DFT results

| compound | functional | remark | excess energy of F on a substitutional site over the most favorable F configuration there [eV] | energy of the F_Ir–v_Ir pair above the most favourable F configuration there [eV] | interstitial F energy relative to the most stable F site there [eV] |
|---|---|---|---|---|---|
| F diffusion along the Σ9 (221)[1-10] symmetric tilt grain boundary in fcc Ir | r2SCAN | this method missed its lab check | 0.00 | 1.09 | 1.23 |